Calculated properties

Within r²SCAN+rVV10, the enol form of acetylacetone adsorbed on the clean ZrN(100) surface (adsorbed without dissociation, 0.73/nm²) is found to have a deformation energy of the substrate of 0.78 eV, an adsorbate preparation energy of 2.77 eV, an interaction energy of adsorbate and substrate frozen in their adsorbed geometries of -6.73 eV and a non-local van der Waals contribution to the adsorption energy of -0.55 eV.